First-principles data

Task: estimate the B2GP-PLYP-D3(BJ)//ωB97X-D3(BJ) result for the CoCl(OH) + Cl channel of gas-phase CoCl2(OH) dissociation (remark: not checked against measurements).
Answer: bond dissociation energy (BDE) at 0 K 1.82 eV

Q: What does transition-state theory on optB88-vdW//r2SCAN+rVV10 give for MoO2Cl2 adsorbed on a full inhibitor layer of butyltrihydroxysilane (bound by Si(nBu)(OH)3 + OH* → SiC4H11O3* + H2O; 3.6 per nm²), less one molecule per cell, on OH-terminated amorphous Al2O3 (7.2 OH nm⁻²) (cell footprint 1.11 nm², gas pressure set to 10 Pa) (remark: not checked against measurements; one patch of a glass that a learned potential made; the reference layer relaxed to a lower form; the slab has a lower form; with estimated vibrations)?
A: The log10(θ) at adsorption-desorption equilibrium for the intact molecule, 400 °C, reactions ignored is -6.1.